First-principles data

Compound & Case & Method & Remark & log10 of the net rate per site in s⁻¹ at 150 °C, ignoring competing reactions & log10 of the net rate per site in s⁻¹ at 250 °C, ignoring competing reactions & log10 of the net rate per site in s⁻¹ at 350 °C, ignoring competing reactions \\
\hline
amorphous SiO$_2$ surface with an OH density of 4.1 nm⁻² & reaction O-H* + Hf(MeCp)2Me(OMe) → O-Hf(MeCp)2Me* + MeOH (Hf(MeCp)2Me(OMe) = methoxo(methyl)bis(methylcyclopentadienyl)hafnium) at a full inhibitor layer of trimethoxy(propyl)silane (bound by Si(nPr)(OMe)3 + H* → SiC5H13O2* + CH4O; 2.8 per nm²), at a gas pressure of 10 Pa, in a 1.45 nm² simulation cell & transition-state theory on optB88-vdW//r2SCAN+rVV10 & not checked against measurements; from a constrained structure, not a true saddle; one patch of a glass that a learned potential made; the final products' energy is unknown; the slab has a lower form; with estimated vibrations & -46.7 & -38.7 & -33.3 \\